Computed values

At the r2SCAN meta-GGA level, neutral At on the Sr site in rhombohedral Sr2PAt [R-3m] (28 atoms per supercell) shows a mean outward shift of the defect site's first shell of neighbours of 0.247 Å and a largest shift of a host atom of 0.254 Å.
According to HSE06 hybrid DFT, monoclinic PdLa [P21/m] has a density of states within about 0.4 eV of the Fermi level of 0.621 states/eV per atom.
According to PBEsol+D3(BJ), Sn replacing Al in tetragonal AlGa2InP4 [I-4] (1 of 5 replaced) (remark: doubtful: it includes the strain energy of another functional's geometry) has a substitution energy of 1.97 eV.
At the DFT (PBEsol) level, Gd replacing Y (site 2 of 2) in hexagonal InYO3 [P63cm] (1 of 6 replaced) shows a substitution energy of 0.24 eV.
According to WC, a (1 1 0)-oriented tetragonal RuB surface [I41md] (9.0 Å slab) (remark: doubtful: it includes the strain energy of another functional's geometry) has a surface energy of 3.18 J/m2.
At the vdW-DF-cx level, cubic PtMgAs [F-43m] shows a density of states within about 0.2 eV of the Fermi level of 0.429 states/eV per atom and a mean Fermi velocity of 7.058 10⁵ m/s.
According to HISS, a (11-20)-oriented rhombohedral AuBa2N surface [R3m] (4.0 Å slab) has a theoretical smallest direct gap of 1.934 eV.
According to r2SCAN meta-GGA, monoclinic Pt4Co2Fe3 [C2/m] has a density of states within about 0.4 eV of the Fermi level of 0.531 states/eV per atom, a spin polarisation near the Fermi level of -47.07 % and a largest spin moment on one atom of 3.318 μB.
At the HSE12s level, a (10-11)-oriented rhombohedral In4AuNi2 surface [R-3m] (3.6 Å slab) shows a work function of 3.97 eV.
According to r2SCAN meta-GGA, Zn substituting for Al in AlN [F-43m] (1 in 27) has a net spin moment of the cell of 1 μB and a largest spin moment on one atom of 0.131 μB.
According to r2SCAN+D3(BJ), monoclinic PtVSnS6 [Cm] has a largest spin moment on one atom of 1.233 μB.
According to r2SCAN-L, a neutral Si-on-B antisite (9-fold site) in Fe6B2Si [Immm] (36-atom cell) has a density of states within about 0.4 eV of the Fermi level of 0.786 states/eV per atom, a spin polarisation near the Fermi level of -28.20 %, a net spin moment of the cell of 39.17 μB and a largest spin moment on one atom of 2.054 μB.
According to HSE06 hybrid DFT, Ru replacing In in rock-salt InTe (1 of 16 replaced) has a density of states within about 0.4 eV of the Fermi level of 0.351 states/eV per atom.
At the r2SCAN meta-GGA level, Sn replacing Ga in monoclinic W2GaCuO8 [C2/c] (1 of 4 replaced) shows a lattice constant a of 9.285 Å, a lattice constant b of 11.41 Å, a lattice constant c of 4.940 Å, a mean distance from the doped site to its 6 nearest neighbours of 2.071 Å and a change in volume per atom of 1.742 %.
At the r2SCAN meta-GGA level, Pb replacing Ca (4-fold site) in orthorhombic Sn3Ca5H [Fmmm] (1 of 20 replaced) shows a lattice constant a of 11.39 Å, a lattice constant b of 11.40 Å, a lattice constant c of 15.24 Å, a mean distance from the doped site to its 4 nearest neighbours of 3.199 Å and a change in volume per atom of -0.617 %.
According to MACE-MPA-0 (machine-learned potential), the (10-10) surface of GaAl2C [P63/mmc] (5.3 Å film) has a surface energy of 1.01 J/m2.
At the HSE06 hybrid DFT level, Br replacing S (next to 2 Cu and 2 Ge) in orthorhombic Cu2GeS3 [Imm2] (1 of 15 replaced) (remark: doubtful: it includes the strain energy of another functional's geometry) shows a substitution energy of 1.09 eV.
According to r2SCAN meta-GGA, Bi replacing Pb in monoclinic Pb2AgClBr4 [C2/m] (1 of 6 replaced) has a substitution energy of 1.87 eV.
At the PBEsol+SOC level, tetragonal Al3CuCo2 [P4/mmm] shows a density of states within about 0.2 eV of the Fermi level of 0.401 states/eV per atom.
According to PBE0@PBE, a (11-20)-oriented rhombohedral InNaSe2 surface [R-3m] (9.9 Å slab) has a theoretical smallest direct gap of 2.563 eV.
At the r2SCAN meta-GGA level, tetragonal SnPb2SrTe4 [P4/mmm] shows a lattice constant a of 4.620 Å and a lattice constant c of 13.17 Å.
According to DFT (PBEsol), rhombohedral Eu2PBr [R-3m] has a density of states within about 0.2 eV of the Fermi level of 2.455 states/eV per atom, a mean Fermi velocity of 0.481 10⁵ m/s, a spin polarisation near the Fermi level of 95.53 % and a largest spin moment on one atom of 6.757 μB.
According to MACE-MPA-0 (machine-learned potential), neutral Si on the Ge site in tetragonal W2VGeSi5 [I4mm] (vs. pure elements, 36 atoms/cell) has a formation energy of -0.61 eV.
At the SOGGA level, B replacing C (next to 6 Ti) in rhombohedral TaTi3C2 [R-3m] (1 of 8 replaced) shows a density of states within about 0.4 eV of the Fermi level of 0.661 states/eV per atom.